Calculated properties

At the RPBE//rev-vdW-DF2 level, Ru adatom bearing a cyclic CCHCHCHCH ligand on Ru(10-15) (remark: the same calculation in rev-vdW-DF2 missed its lab check) shows an E_form (ref. Ru(s), CH4(g), H2(g)) of 5.89 eV.